Computed values

1. TiHfO6, isolated sheet: DFT (PBE) (remark: doubtful: it includes the strain energy of another functional's geometry) E_f -2.21 eV/atom
2. trigonal Ga2Ge2Te5 (P-3m1, no. 164): vdW-DF-cx (remark: doubtful: it includes the strain energy of another functional's geometry) E_f -0.16 eV/atom
3. cubic NiRu2 (Fm-3m, no. 225): r2SCAN meta-GGA E_f 0.77 eV/atom
4. V2RuNiSi2 (R3m): DFT (PBE) (remark: doubtful: it includes the strain energy of another functional's geometry) E_f -0.07 eV/atom
5. orthorhombic Mn2CaO3 (Cmmm, no. 65): DFT (PBE) E_f -1.86 eV/atom
6. GeSi2N4 (Cc): SCAN (remark: doubtful: it includes the strain energy of another functional's geometry) E_f -0.86 eV/atom
7. monoclinic CoRu (Pm, no. 6): DFT (PBEsol) E_f 0.17 eV/atom
8. tetragonal VAlBa2Se6 (P4/mmm, no. 123): PET-OMat-S (machine-learned potential) E_f -1.07 eV/atom
9. monoclinic HfZrGe2Si2 (C2, no. 5): DFT (PBEsol) E_f -0.60 eV/atom
10. tetragonal Pb2KCsBr6 (P4/mmm, no. 123): PET-OMAD-S (machine-learned potential) E_f -1.34 eV/atom
11. Tl2BrCl (P4/mmm): optB88-vdW E_f -1.13 eV/atom
12. hexagonal TiZrO2 (P-6, no. 174): SevenNet-l3i5 (machine-learned potential) E_f -2.49 eV/atom
13. hexagonal InZnEu6 (P-6m2, no. 187): DFT (PBEsol) E_f -0.19 eV/atom
14. tetragonal Zn4CdTe5 (I-4m2, no. 119): PBE+D4 (remark: doubtful: it includes the strain energy of another functional's geometry) E_f -0.38 eV/atom
15. ScCrC2 (P63/mmc): DFT (PBEsol) E_f -0.44 eV/atom
16. Li2AgSn (F-43m): r2SCAN meta-GGA (remark: doubtful: it includes the strain energy of another functional's geometry) E_f -0.37 eV/atom
17. TiNb2TaSi4 (Pmm2): SCAN (remark: doubtful: it includes the strain energy of another functional's geometry) E_f -0.35 eV/atom
18. cubic BiRuY (F-43m, no. 216): DFT (PBEsol) E_f -0.25 eV/atom
19. rhombohedral AuNiMn2Sb2 (R3m, no. 160): DFT (PBE) E_f -0.09 eV/atom
20. trigonal PSe (P-3m1, no. 164): PBE+D3(BJ) E_f 0.04 eV/atom
21. cubic ZnPtGd4 (F-43m, no. 216): PBE+U E_f -0.50 eV/atom
22. cubic Nb4Ge3C (P-43m, no. 215): DFT (PBEsol) E_f 0.61 eV/atom
23. monoclinic Al2Ga3InN6 (Cm, no. 8): RPBE (remark: doubtful: it includes the strain energy of another functional's geometry) E_f -0.60 eV/atom
24. Ba2ZnBi2 (Ibam): PBE+D3(BJ) E_f -0.76 eV/atom
25. MoW2Ta2S10, isolated sheet: r²SCAN+SOC (remark: doubtful: it includes the strain energy of another functional's geometry) E_f -1.03 eV/atom
26. monoclinic NiMnPd2O4 (P2/m, no. 10): r2SCAN meta-GGA (remark: doubtful: it includes the strain energy of another functional's geometry) E_f -1.25 eV/atom
27. monoclinic PdCoGe2 (P21, no. 4): MACE-MPA-0 (machine-learned potential) E_f -0.23 eV/atom
28. tetragonal NbRuPb2O6 (P4/mmm, no. 123): DFT (PBE) E_f -1.57 eV/atom
29. monoclinic Ni3CrLa11Ge6 (Cm, no. 8): DFT (PBE) E_f -0.61 eV/atom
30. tetragonal Al4Ga4Co4Zr (I4/mmm, no. 139): DFT (PBE) E_f -0.44 eV/atom
31. cubic LaBaAgTeO6 (F-43m, no. 216): DFT (PBE) E_f -1.76 eV/atom
32. ZrTaC2 (P2/m): DFT (PBE) E_f -0.83 eV/atom